DFT results

Within r2SCAN+rVV10, polar Pca2₁ HfO2 containing Sr on 6.25% of cation sites together with compensating O-site vacancies on 3.12% of O sites (epitaxially strained to the (001) plane of the polar phase at +2% biaxial strain, in its own lowest-energy orientation, single Hf30Sr2O62 SQS) is found to have an average Bader charge of Sr of 1.60 e, an average Bader charge of Hf of 2.72 e and an average Bader charge of O of -1.37 e. Within r2SCAN+rVV10, polar Pca2₁ Hf0.5Zr0.5O2 containing Sr on 6.25% of cation sites together with compensating O-site vacancies on 3.12% of O sites (epitaxially strained to the (111) plane of the polar phase at 0% biaxial strain, in its own lowest-energy orientation, single Hf15Zr15Sr2O62 SQS) is found to have an average Bader charge of Sr of 1.60 e, an average Bader charge of Hf of 2.72 e, an average Bader charge of Zr of 2.68 e and an average Bader charge of O of -1.36 e.